Calculated properties

B2GP-PLYP-D3(BJ)//ωB97X-D3(BJ) predicts that gaseous AsCl2(NiPr2) (name: dichloro(diisopropylamino)arsine) (remark: not checked against measurements) has a vertical ionization energy of 8.51 eV, an adiabatic electron affinity of 1.27 eV and an anion vertical detachment energy of 3.39 eV. harmonic transition-state theory on optB88-vdW//rev-vdW-DF2 gives the fragmentation SiF$_{3}$N(CH$_{3}$)$_{2}$(a) → N(CH$_{3}$)$_{2}$(a) + SiF$_{3}$(a) on (210)-oriented HfSi with silicon termination (axis convention b < c < a) (remark: the same calculation in rev-vdW-DF2 missed its lab check on barriers; DFT didn't follow the whole path) a log10 of the forward rate constant in s⁻¹ (200 °C) of 8.2, a log10 of the forward rate constant in s⁻¹ (300 °C) of 9.0, a log10 of the forward rate constant in s⁻¹ (400 °C) of 9.5, a log10 of the backward rate constant in s⁻¹ (300 °C, per site at unit coverages) of 4.7 and a log10 of the reaction probability per collision from the gas (300 °C) of -0.6. DFT-r2SCAN predicts that La2O3 in P-3m1 (A-type structure, in tension along [2-1-10], other stresses relaxed) has a strain energy (at 1% tensile strain) of 0.4 meV/atom, a strain energy (at 2.5% tensile strain) of 2.7 meV/atom and a strain energy (at 5% tensile strain) of 10.6 meV/atom. DFT-HSE06 predicts that a nitrogen–niobium defect pair (N$_\text{O}$–Nb$_\text{Hf}$) in monoclinic hafnium oxide in P2$_{1}$/c, no. 14 (charge +1, spin 1/2, on the O site with 3 Hf at a mean 2.08 Å, about C1 symmetry, nucleus: Hf with 6 O at 2.02 to 2.25 Å and 1 N at 2.23 Å, 2.23 Å from the atom with the most spin) (remark: this charge is never the stable one) has a net spin on the atom (in its Voronoi cell) of -0.006 electrons, a net p spin on the atom (in its PAW sphere) of -0.001 electrons and a net d spin on the atom (in its PAW sphere) of -0.008 electrons. DFT-r2SCAN gives a tantalum–hydrogen defect pair (Ta$_\text{W}$–H$_\text{i}$) in 2H-tungsten diselenide (2H polytype, at the measured lattice, charge 0, C2v symmetry, atom: the defect's H, with 2 W and 1 Ta as neighbours) an on-site force constant (stiffest axis, with all other atoms held) of 7.34 eV/Å², an on-site force constant (middle axis, with all other atoms held) of 6.90 eV/Å², an on-site force constant (softest axis, with all other atoms held) of 2.46 eV/Å² and a harmonic zero-point energy with H less that with D of 65 meV. HSE06 on r2SCAN+rVV10 geometries gives zinc and tungsten co-doped ZrO$_{2}$, antipolar orthorhombic phase (Pbca), at 6.25% and 6.25% of cation sites, respectively (stress-free, one quasi-random Zr28Zn2W2O64 cell) (remark: not checked against measurements) a computed band gap (counting any defect levels) of 3.93 eV. G0W0@ωB97X-D3(BJ)//ωB97X-D3(BJ) gives gaseous CF3CF=CH2 (name: 2,3,3,3-tetrafluoropropene) (remark: not checked against measurements) a binding energy of occupied level 11 (counted from the highest, with levels of like energy grouped) of 20.1 eV, a binding energy of occupied level 12 (counted from the highest, with levels of like energy grouped) of 20.7 eV, a binding energy of occupied level 13 (counted from the highest, with levels of like energy grouped) of 21.8 eV, a binding energy of occupied level 14 (counted from the highest, with levels of like energy grouped) of 24.2 eV, a binding energy of occupied level 15 (counted from the highest, with levels of like energy grouped) of 26.5 eV and a binding energy of occupied level 16 (counted from the highest, with levels of like energy grouped) of 38.8 eV. HSE06 on r2SCAN geometries predicts that a Ga atom (bonded to 4 O; 2.87 Å from the defect) at interstitial H (charge -1; as a hydroxyl; nearest metals Zn at 2.4 Å, Zn at 2.5 Å, In at 2.6 Å, Ga at 2.9 Å and Ga at 3.3 Å) in amorphous oxide with a metal composition of In:Ga:Zn = 2:3:1 (remark: such values missed their lab check; a learned potential made the glass; metals trap two of the electrons, and in HSE06 such forms are almost never as stable as charge +1; includes a lasting rearrangement of the glass) has a quadrupole coupling C_Q of ⁷¹Ga of 20.1 MHz. HISS gives zinc substituting for hafnium near the interface of amorphous HfO$_{2}$ on amorphous InGaZn$_{4}$O$_{7}$ (2.5 Å into the amorphous HfO2 from interface 1, at a site bonded to 7 O) (remark: one site in one model; involves a charge at which the stack's own anions bond to each other; not converged with the cell's size; the same calculation in HSE06 missed its lab check) an effective correlation energy U (charge +1) of -0.94 eV. RPBE//rev-vdW-DF2 predicts that Al(CH$_{3}$)$_{2}$Cl* dissociation to Al(CH$_{3}$)$_{2}$* and Cl* on the Al/Co-terminated CoAl(110) surface at a preadsorbed Al coverage of 14.3 nm⁻² (0.91 nm² cell) (remark: further bonds break past the saddle) has an energy of the transition state relative to the gas-phase reactant of -0.77 eV. r2SCAN+rVV10 gives zinc blende GaN with Mg on 8.33% of the cation sites and Ta on 4.17% of the cation sites (stress-free, one quasi-random Ga42Mg4Ta2N48 cell) an effective coordination number of Ga of 3.9, a mean bond length of Ga of 1.946 Å, an effective coordination number of Ta of 4.0, a mean bond length of Ta of 1.944 Å, an effective coordination number of Mg of 4.0 and a mean bond length of Mg of 2.039 Å. RPBE//r2SCAN+rVV10 gives the etch step (*Ge)GeF3 → *GeF + GeF2(g) (GeF2 leaving; once the site has reacted with 2 F2) on F-terminated Si$_{0.5}$Ge$_{0.5}$(100)-(2×1) surface with one F per dimer atom (1.22 nm² cell) (remark: r2SCAN+rVV10 missed its lab check on barriers; one random arrangement of the alloy; other bonds change too) an activation barrier of 0.80 eV, a reverse barrier (from an intermediate) of 0.66 eV and an overall barrier (largest rise from any state to a later one, desorption included) of 0.80 eV. r2SCAN ΔSCF on HSE06 geometries gives an O atom (bonded to 3 Al at 1.77 to 1.85 Å; 2.7 Å from the defect's centre; 2.4 Å into the amorphous Al2O3 from the interface) at an O vacancy (charge -1; spin moment 1 μB; at the interface) in a stack of orthorhombic-phase (100) Hf$_{0.5}$Zr$_{0.5}$O$_{2}$ on top of a-Al$_{2}$O$_{3}$ (remark: atoms' shifts narrowly missed their lab check; one small model of the interface; the alloy is an ordered stand-in; the mean of any spin-split line) a core-level O 1s binding-energy shift (relative to the same atom without the defect) of -0.38 eV. DFT-r2SCAN predicts that silicon at the germanium position in hexagonal germanium dioxide (charge 0, C2 symmetry, local vibrational mode: the 10th highest of 10, in a phonon gap) (remark: its lab check passed, but had no case like this) has an isotope shift of the harmonic wavenumber (³⁰Si in place of ²⁸Si at the defect's Si) of -1.9 cm-1. RPBE//r2SCAN+rVV10 gives the reaction O-AlMe2* + MeNH2 → O-AlMe(NHMe)* + CH4 (co-reactant's ligand exchange; following O-H* + AlMe3 → O-AlMe2* + CH4; the grafted Al is bonded to one O and one OH of the surface) on low-cristobalite SiO$_{2}$(101) carrying 4.9 single (Q³) SiOH groups per 100 Å² (1.63 nm² cell) (remark: not checked against measurements; includes a rearrangement of the surface) an adsorption energy before reaction (negative if bound) of -0.85 eV. r2SCAN+rVV10 gives the reaction Ca-O + NH3 → Ca-NH2 + H-O of one molecule with one Ca-O bond in glassy CaMgSi$_{2}$O$_{6}$ (at one 2.41 Å bond picked as typical, with the attacked Ca bonded to 7 O, and the leaving O to 1 Si and 3 Ca at angles of 98°, 101° and 161° to the bond) (remark: barely checked against measurements; a learned potential made the glass; other bonds change too; probably about 0.2 eV too low, to judge by coupled cluster on molecules; the search is unsure in glasses with a metal; the attacked bond doesn't fully break) an activation barrier (from the molecule's lowest state beside the bond) of 1.40 eV.